Computed values

formula, symmetry, case, functional, remark, result
N substituting for O near the a-HfO2/a-InGaZn4O7 interface, -, "in the amorphous InGaZn4O7, 2.7 Å away from interface 1", DFT-r2SCAN, one site in one model; shallow levels aren't counted; includes a wider rearrangement of the stack; a more oxidized form may be more stable; its depth differs with its charge, stable charge state at the a-InGaZn4O7 VBM 5 e
GaP, -, "N–vacancy defect pair (N_P–V_P), charge +1, C1 symmetry, local vibrational mode: the 2nd highest of 3", PBEsol at r²SCAN's lattice, -, harmonic frequency calculated in the 64-atom host supercell with one k-point 452 cm^-1
a-SiO2-coated a-InGaZnO4 (model structure 2), -, Ga atom (bonded to 4 O at 1.75 to 1.94 Å; 3.3 Å from the defect's centre; 4.8 Å into the amorphous InGaZnO4 from the interface) at an O vacancy with added H (charge +3; 2.4 Å into the amorphous InGaZnO4 from the interface) in a stack, r²SCAN ΔSCF on HSE06 geometries, atoms' shifts narrowly missed their lab check; one small model of the interface; includes a wider rearrangement of the stack; an unsure alignment; atoms move off their sites; the passivant doesn't stay bonded at the defect, Ga 2p core-level shift with respect to the mean binding energy in the interior of a-InGaZnO4 without the defect 0.69 eV
the aqueous equilibrium [Hf(HPO4)(OH)4(H2O)]²⁻ + H3PO4 ⇌ [Hf(HPO4)(H2PO4)(OH)3(H2O)]²⁻ + H2O, -, "ligand, in any protonation state: phosphate", ωB97M-V/SMD//B3LYP-D4 with 12 explicit outer waters, "not checked against measurements, and ωB97M-V/SMD's mean absolute error on binding constants is 2.5 log units", logarithmic equilibrium constant log K at 25 °C 6.4; standard molar Gibbs energy of reaction at 25 °C -36.7 kJ/mol
interstitial H atom in the vicinity of the a-Y2O3/a-SiO2 interface, -, "z = 3.8 Å into a-Y2O3 (z = 0 at interface 1), nearest bonded atoms 1 O at q = +2 and 3 Y at q = -1, εF = ε_VBM of a-Y2O3, μ set by molecular H2", DFT-HSE06, one site in one model; not checked against measurements, ΔHf (q = +1) -3.38 eV
"acetic acid adsorbed on bare tetragonal SrTiO3(001), SrO-ended", -, "coverage 0.83 per nm², intact", r²SCAN+rVV10, "the real surface's reconstruction is left out; at best metastable, as a reacted form is lower in r2SCAN+rVV10", "E_def(surface) 1.08 eV; distortion energy of the adsorbate, E_dist,ads 3.14 eV; interaction energy between the deformed adsorbate and the deformed surface -6.13 eV; Ec^nl contribution to E_ads -0.28 eV"
"CH2NH2(a) → CH2(a) + NH2(a), RuAl(110), Al/Ru termination", -, -, harmonic transition-state theory on optB88-vdW//rev-vdW-DF2, the same calculation in rev-vdW-DF2 missed its lab check on barriers; further bonds break past the saddle, "log10(kf/s⁻¹) at 200 °C 4.6; log10(kf/s⁻¹) at 300 °C 6.1; log10(kf/s⁻¹) at 400 °C 7.2; log10 of the reverse rate coefficient in s⁻¹ per surface site at 300 °C, for unit coverages of the reacting species 3.0"
the gas-phase dissociative ionization e⁻ + Pt(CO)3(py) → Pt(CO)2(py) + CO⁺ + 2 e⁻, -, py: pyridine, r²SCAN-D4//ωB97X-D3(BJ), not checked against measurements, thermodynamic threshold (T = 0 K) 14.72 eV
short-circuited ZrB2(0001)/Hf0.5Zr0.5O2(001)/ZrB2(0001) capacitor with a polar Pca2_1 film and B-terminated electrodes, -, "monodomain ordered-alloy ferroelectric 8 cation layers thick, AlB2-type ZrB2 constrained to its in-plane lattice, abrupt interfaces, polarization with respect to Fm-3m fluorite", RPBE on r²SCAN+rVV10 geometries, the same calculation in HSE06 missed its lab check, electron injection barrier at the electrode to which the polarization points 2.43 eV; Φp (P pointing toward the interface) 1.77 eV
polar orthorhombic (Pca21) HfO2 with Al on 3.12% of the cation sites and H on 1.56% of the anion sites, -, "stress-free, one quasi-random Hf31AlO63H cell, uniform polarization reversal through the tetragonal structure", r²SCAN+rVV10, not checked against measurements; the tetragonal structure is distorted, "ferroelectric switching energy barrier 79.0 meV per formula unit; energy of the switched state relative to the initial state, with the dopant sites unchanged 15.9 meV per formula unit; c-axis spontaneous polarization, half the polarization change on switching 51.9 μC/cm²"
Mo(CH2CHCH2)Cp(CO)2 adsorbed on Mo(321) precovered with 10.8 NH per nm², -, A = 1.67 nm², r²SCAN+rVV10//rev-vdW-DF2, "the same calculation in rev-vdW-DF2 missed its lab check on clean surfaces; an adsorbed state may be short-lived; it may split as it lands; an adsorbate's ring lies on the surface, and has nearly left its metal; it binds differently on the clean surface", "change in adsorbate binding energy from the clean surface (positive = weakened, negative = strengthened) 5.53 eV"
m-ZrO2, -, "Si–Y defect pair (Si_Zr–Y_Zr), charge 0, spin 1/2, about C1 symmetry, nucleus: Zr with 7 O at 2.05 to 2.27 Å, 2.27 Å from the atom with the most spin", r²SCAN on HSE06 geometries, "a lower, rearranged state exists; the isotropic part is numerically unsure by about 3 MHz; the isotropic part lacks core polarization; in a test radical the isotropic part was over 25% off the all-electron value", ⁹¹Zr Fermi contact term A_iso 6.05 MHz
non-crystalline In-Ga oxide of metal composition In:Ga = 1:5, -, "O atom (bonded to 1 In and 2 Ga; 4.00 Å from the defect) at an O vacancy (charge 0; the missing O was bonded to 3 Ga; nearest metals Ga at 1.4 Å, Ga at 1.7 Å, Ga at 2.1 Å, Ga at 3.1 Å and Ga at 3.6 Å)", HSE06 on r²SCAN geometries, such values missed their lab check; a learned potential made the glass, NQCC C_Q for ¹⁷O 4.91 MHz
GaN, -, "B–In defect pair (B_Ga–In_Ga), charge 0, C1 symmetry, local vibrational mode: the highest of 7 found about its light atoms", DFT-r2SCAN, "the defect has a further local mode, which wasn't calculated; may lie within the host's longitudinal optical band", "fraction of the mode's kinetic energy localized on the defect's B atom 0.49; modal KE fraction (N neighbour, 1.69 Å from defect B) 0.10; modal KE fraction (N neighbour, 1.68 Å from defect B) 0.08; modal KE fraction (N neighbour, 1.64 Å from defect B) 0.07; modal KE fraction (N neighbour, 1.62 Å from defect B) 0.05; polar angle θ of the displacement relative to c (defect B) 77 degrees"
an O vacancy with added 2 H near the interface of amorphous Al2O3 on β-Ga2O3(-201), -, 3.3 Å into the β-Ga2O3 from interface 1, DFT-HSE06, one site in one model; not checked against measurements, binding energy (positive if bound) relative to 2 separate atoms of interstitial H 4.3 Å into the β-Ga2O3 (Fermi level at the CBM of β-Ga2O3) 1.68 eV
gas-phase silylation reaction BBr3 + SiHCl3 → BBr2SiCl3 + HBr, -, -, ωB97M-V//ωB97X-D3(BJ), not checked against measurements, activation enthalpy at 298 K relative to the separated reactants on the singlet surface 160.6 kJ/mol
hydroxylated m-HfO2(-111) with 2.3 terminal and 2.3 bridging OH per nm², -, "reaction O-H* + GaMe3 → O-GaMe2* + CH4 (first ligand exchange), simulation cell of area 1.31 nm²", RPBE//r²SCAN+rVV10, not checked against measurements, "reaction energy ΔE at the best site sampled, with reactants and products at infinite separation -1.34 eV"
InGaZnO4, P2/m, "N on O's site next to interstitial H, with its cations ordered, on the O site with 2 Ga + 2 Zn neighbours at a mean 2.03 Å, net spin 1 μB at charge +3 and 0 μB at charge +2, in a metastable form at charge +2", DFT-HSE06, one charge is never the lowest (negative U); the pair isn't bound at some charges, triple donor level (3+/2+) above Ev 0.96 eV; triple donor level (3+/2+) below Ec 2.06 eV
Nb(110) with 3.3×10¹⁴ F/cm² on its terrace, -, "etch step *NbF + *F → NbF2(g) (the Nb is an adatom, and takes F from the terrace), cell area 1.23 nm²", RPBE//r²SCAN+rVV10, not checked against measurements; a higher saddle may lie on the way; the open-shell product is less sure, "effective activation energy Ea,eff (largest uphill climb from any state to a later one, desorption included) 3.45 eV"
non-crystalline In-Ga oxide of metal composition In:Ga = 2:1, -, "O atom (bonded to 3 In and 1 Ga; 3.98 Å from the defect) at interstitial H (charge -1; as a hydroxyl; nearest metals Ga at 2.4 Å, In at 2.6 Å, Ga at 2.8 Å, In at 3.0 Å and In at 3.1 Å)", HSE06 on r²SCAN geometries, "such values missed their lab check; a learned potential made the glass; metals trap two of the electrons, and in HSE06 such forms are almost never as stable as charge +1", NQCC C_Q for ¹⁷O 2.61 MHz
F absorbed interstitially just beneath the Ti5Si3(0001) surface with Si/Ti termination, -, "fluorine overlayer of 10.4 atoms/nm² (5 per cell), most loosely bound atom at its most stable interstitial site within a depth of 2.15 Å, others left adsorbed", RPBE on rescaled rev-vdW-DF2 geometries, "the same calculation in rev-vdW-DF2 missed its lab check on pure metals; reference state: metastable, as a structure with one of the layer's atoms under the surface lies lower", energy difference ΔE with respect to F at the surface adsorption site -1.08 eV
Al0.25Ga0.75N capped with Si3N4 on its polar surfaces, -, Si atom (bonded to 4 N at 1.71 to 1.87 Å; 1.9 Å from the defect's centre; 1.2 Å into the amorphous Si3N4 from the interface at the N face (000-1) of Al0.25Ga0.75N) at an N dangling bond (backed by two Ga and one Al) (charge -1; 0.7 Å into the Al0.25Ga0.75N from the interface at the N face (000-1) of Al0.25Ga0.75N) in a stack, HSE06 ΔSCF, atoms' shifts narrowly missed their lab check; one small model of the interface; the defect has rebonded away from its first site; the frozen core made Si's shifts 12% too large in test molecules, Si 2p chemical shift relative to the same atom in the absence of the defect -0.45 eV
Pca2₁ ZrO2 with Ba on 6.25% and Nb on 12.5% of the cation sites, -, "stress-free, single Zr26Nb4Ba2O64 special quasirandom structure, collective polarization reversal through the nonpolar tetragonal intermediate", HSE06 on r²SCAN+rVV10 geometries, -, calculated Eg (at the transition state) 4.2 eV
amorphous In-Zn oxide (In:Zn = 1:1), -, "O atom (bonded to 3 In and 1 Zn; 2.89 Å from the defect) at an O vacancy (charge +2; the missing O was bonded to 2 In and 2 Zn; nearest metals In at 2.1 Å, In at 2.2 Å, Zn at 2.4 Å, Zn at 2.7 Å and Zn at 3.3 Å)", HSE06 on r²SCAN geometries, such values missed their lab check; a learned potential made the glass, NQCC C_Q for ¹⁷O -2.53 MHz
alpha-Al2O3, -, "C–Zn defect pair (C_O–Zn_Al), charge 0, spin 1/2, about C1 symmetry, nucleus: Al with 5 O at 1.80 to 2.03 Å and 1 C at 2.00 Å, 2.0 Å from the atom with the most spin", r²SCAN on HSE06 geometries, this charge is never the stable one; the isotropic part lacks core polarization, ²⁷Al Fermi contact coupling A_iso 16.5 MHz; ²⁷Al anisotropic hyperfine constant b (A∥ = a + 2b) 5.35 MHz
"layered hexagonal ZnO alloyed with Na and Ga (8.33% and 8.33% of the cation sublattice, respectively), flat layers imposed", -, "fully relaxed, single Zn40Na4Ga4O48 SQS", r²SCAN+rVV10, -, effective coordination number (ECN) of Zn 4.4; average first-shell bond length of Zn 2.026 Å; effective coordination number (ECN) of Na 4.8; average first-shell bond length of Na 2.207 Å; effective coordination number (ECN) of Ga 4.7; average first-shell bond length of Ga 1.935 Å
the aqueous cleavage of the Si-N bond of Si(NH2)F2-N(SiH3)2 (a cluster model of silicon nitride) by HF with HCl, -, "3 further explicit waters, etchant at 1 mol/L, its parts already together, associative path", r²SCAN-D4/SMD//B3LYP-D4, "this method missed its lab check; in ωB97M-V/SMD it lies below a neighboring minimum, so is no barrier from that side", G(TS1) − G(separated reactants) for Si–F bond formation with H transfer at 25 °C 14.9 kJ/mol; free energy of the H-transfer transition state TS3 relative to the isolated reactants at 25 °C -45.2 kJ/mol
cubic diamond (C), -, "C–H defect pair (C_i–H_i), total magnetic moment 0 μB for q = +1 and 1 μB for q = 0", DD-r²SCAN + one-dimensional multiphonon theory with HSE06 coupling, "other routes probably dominate; such values missed their lab check badly, and real capture can be far faster", hole capture cross section by direct multiphonon emission at 300 K for the defect in charge state 0 5.6e-23 cm²
non-crystalline In-Zn oxide of metal composition In:Zn = 1:3, -, "Zn atom (bonded to 3 O and 1 H; to 3 O without the defect; 1.66 Å from the defect) at an O vacancy with one H 3.0 Å away (charge -1; as H on metal; the missing O was bonded to 1 In and 3 Zn; the metals nearest to the vacant site are Zn at 1.4 Å, Zn at 1.5 Å, In at 2.1 Å, Zn at 2.5 Å and Zn at 3.2 Å)", DFT-r2SCAN, "such values missed their lab check; a learned potential made the glass; it may ionize in a larger cell; metals trap two of the electrons, and in HSE06 such forms are almost never as stable as charge +1", C_Q (e²qQ/h) of ⁶⁷Zn 44.8 MHz; electric-field-gradient (EFG) asymmetry η 0.08
"4H-SiC(0001), with one H on each top Si atom, after replacing 3.1 H per nm² by Cl", -, "removal of one surface atom as SiCl(g), 0.98 nm² cell", rev-vdW-DF2//r²SCAN+rVV10, not checked against measurements; an upper bound; on the hexagonally stacked one of this polytype's two terraces, "lowest removal energy found among the sites, with any ligands supplied by the surface 9.23 eV"
non-crystalline Ga-Zn oxide of metal composition Ga:Zn = 1:5, -, "Ga atom (bonded to 5 O; to 4 O without the defect; 3.47 Å from the defect) at an O vacancy holding two H (charge +2; as one H on metal and a hydroxyl; the missing O was bonded to 1 Ga and 3 Zn; nearest metals Ga at 1.8 Å, Zn at 1.9 Å, Zn at 2.5 Å, Ga at 3.2 Å and Zn at 3.2 Å)", DFT-r2SCAN, such values missed their lab check; a learned potential made the glass, ⁷¹Ga C_Q 9.2 MHz; electric-field-gradient (EFG) asymmetry η 0.47
α-cristobalite SiO2(101) with 4.9 single silanols per nm², -, "band of the O-H stretch of weakly hydrogen-bonded OH bonded to Si (the lower in wavenumber of 2 such; 2 modes per cell) at the reacting site after the step O-SiMe3* + AlCl3 → O-AlCl2* + SiMe3Cl (earlier: SiMe3(NMe2) binds at O-H and loses NMe2 as HNMe2), 1.6 nm² cell", DFT-PBEsol, the product may have lower forms, average bond length for the stretching mode 0.986 Å